| crystal | space group | theory | magnetic moment [μB per atom] |
|---|---|---|---|
| lithium magnesium titanium oxide Li₂MgTiO₄ | P2/c, No. 13 | DFT-r2SCAN | 0.00 |
| NH4TiOF3 | Pma2 | r2SCAN+rVV10 | 0.00 |